Simulation summary

BaRhTeO6 (P312) / LDA+SOC / density of states N(E) averaged over approximately EF ± 0.2 eV 0.620 states/eV per atom / highest spin moment of any atom 0.544 Bohr magnetons / largest orbital moment magnitude on any atom 0.164 Bohr magnetons